Simulation summary

Compound; Space group; Case; Functional; Result; observed
In7GaSe8; No. 156; -; r2SCAN+D3(BJ); "lattice constant a 3.988 Å; lattice constant c 33.58 Å"; -
AlSeAt; No. 12; Br atom occupying a Se lattice site (BrSe), 1 out of 12; r2SCAN+D3(BJ); "lattice constant a 14.93 Å; lattice constant b 4.030 Å; lattice constant c 7.181 Å; mean distance from the doped site to its 3 nearest neighbours 2.853 Å; change in volume per atom -0.281 %"; -
Ta4Cr3C7; R3; F substituting for C (site 3 of 3), 7.14% F; r2SCAN meta-GGA; "lattice constant a 8.197 Å; lattice constant c 7.610 Å; mean distance from the doped site to its 6 nearest neighbours 2.380 Å; change in volume per atom 0.910 %"; -
K3CaHP2O8; No. 12; -; r2SCAN meta-GGA; "lattice constant a 9.878 Å; lattice constant b 5.726 Å; lattice constant c 7.395 Å"; -
AuAg5Zn6; No. 12; -; r2SCAN meta-GGA; "lattice constant a 14.12 Å; lattice constant b 6.156 Å; lattice constant c 4.473 Å; density 10.06 g/cm³; mean distance to the nearest neighbour 2.701 Å; β of the conventional cell 106.6 °"; -
Ga7AlN8; P3m1; C substituting for N (site 6 of 8), 12.5% C; r2SCAN meta-GGA; "lattice constant a 3.171 Å; lattice constant c 20.94 Å; mean distance from the doped site to its 4 nearest neighbours 2.008 Å; change in volume per atom 1.286 %"; -
PdAuAgCu; P4mm; Hg substituting for Au, 1 in 8; r2SCAN meta-GGA; "lattice constant a 2.908 Å; lattice constant c 7.282 Å; mean distance from the doped site to its 12 nearest neighbours 2.855 Å; change in volume per atom 0.562 %"; -
SrNiCuZn; No. 160; Mn atom occupying a Ni lattice site (MnNi), 1 out of 8; r2SCAN meta-GGA; "lattice constant a 4.209 Å; lattice constant c 15.79 Å; mean distance from the doped site to its 6 nearest neighbours 2.533 Å; change in volume per atom 1.603 %"; -
Ca2PtNi3; R-3m; Ti substituting for Ca, 1 in 8; r2SCAN meta-GGA; "lattice constant a 5.020 Å; lattice constant c 12.84 Å; mean distance from the doped site to its 16 nearest neighbours 2.955 Å; change in volume per atom -2.158 %"; -
YScInN3; No. 5; Cd atom occupying an In lattice site (CdIn) (site 1 of 2), 1 out of 6; r2SCAN meta-GGA; "lattice constant a 5.740 Å; lattice constant b 10.00 Å; lattice constant c 5.737 Å; mean distance from the doped site to its 6 nearest neighbours 2.452 Å; change in volume per atom 0.371 %"; -
Ba4N2HI; No. 166; S atom occupying an I lattice site (SI), 1 out of 4; r2SCAN meta-GGA; "lattice constant a 4.145 Å; lattice constant c 44.15 Å; mean distance from the doped site to its 6 nearest neighbours 3.358 Å; change in volume per atom -1.923 %"; -
Sr2Pd; -; (001) film, about 10 Å thick; DFT (PBEsol); "lattice constant a 4.702 Å; lattice constant b 8.237 Å; mean distance to the nearest neighbour 3.065 Å; height between the outermost atoms 9.045 Å"; -
Ti4MnSe8; No. 166; As atom occupying a Se lattice site (AsSe) (3-fold site), 1 out of 16; DFT (PBEsol); "lattice constant a 7.006 Å; lattice constant c 18.66 Å; mean distance from the doped site to its 3 nearest neighbours 2.517 Å; change in volume per atom -0.296 %"; -
chalcopyrite ZnGeAs2; -; -; r2SCAN meta-GGA; "lattice constant a 5.680 Å; lattice constant c 11.18 Å"; a = 5.67, c = 11.14 Å (chalcopyrite)
V3Co; Pm-3n; Pb substituting for V, 1 in 24; r2SCAN meta-GGA; "lattice constant a 4.652 Å; mean distance from the doped site to its 14 nearest neighbours 2.779 Å; change in volume per atom 2.374 %"; -
Cd3SeTe2; No. 186; S atom occupying a Te lattice site (STe) (site 2 of 2), 1 out of 12; r2SCAN meta-GGA; "lattice constant a 4.510 Å; lattice constant c 22.12 Å; mean distance from the doped site to its 4 nearest neighbours 2.577 Å; change in volume per atom -1.827 %"; -